DFT results

[DFT-r2SCAN] L21 HfMnRh2: average Bader charge of Hf = 1.72 e, average Bader charge of Mn = 0.71 e, average Bader charge of Rh = -1.21 e
[r2SCAN+rVV10] cubic Hg3CdTe4 (No. 215): average Bader charge of Hg = 0.17 e, average Bader charge of Cd = 0.59 e, average Bader charge of Te = -0.28 e
[DFT-r2SCAN] Ho2NiGe6 (Amm2): average Bader charge of Ho = 1.57 e, average Bader charge of Ni = -0.58 e, average Bader charge of Ge = -0.43 e
[DFT-r2SCAN] orthorhombic Mg2Ru2In (No. 65): average Bader charge of Mg = 1.52 e, average Bader charge of Ru = -1.49 e, average Bader charge of In = -0.05 e
[DFT-r2SCAN] tetragonal MgPd7Si2 (No. 139): average Bader charge of Mg = 1.61 e, average Bader charge of Pd = -0.51 e, average Bader charge of Si = 0.99 e
[r2SCAN+rVV10] orthorhombic ZnPt(NH3)4(C2O4)2·4H2O (No. 71): average Bader charge of N = -1.11 e, average Bader charge of H = 0.53 e, average Bader charge of Zn = 1.44 e, average Bader charge of Pt = 0.71 e, average Bader charge of C = 1.74 e, average Bader charge of O = -1.28 e
[DFT-r2SCAN] orthorhombic CeRh2Sn (No. 38): average Bader charge of Ce = 1.39 e, average Bader charge of Rh = -0.83 e, average Bader charge of Sn = 0.27 e
[r2SCAN+U] tetragonal Sr2MnGe2O7 (No. 113): average Bader charge of Sr = 1.68 e, average Bader charge of Mn = 1.49 e, average Bader charge of Ge = 2.39 e, average Bader charge of O = -1.37 e